We ran PBEsol ΔSCF on r2SCAN+rVV10 geometries on a surface Cu atom (bonded to 6 Cu, and to 2 O of the adsorbate; 1.0 Å above the adsorbate-free surface's top heavy atom) beside the adsorbed product of the step O2 → O* + O* (O2 dissociates at its O-O bond) on bare Cu(111) (coverage 1.14 per nm²) (remark: the product may have lower forms) and found that its core-level Cu 2p3/2 binding energy (from the Fermi level, calibrated to one measured line) is 932.21 eV and its core-level Cu 2p3/2 binding-energy shift (relative to the substrate's own line) is -0.60 eV.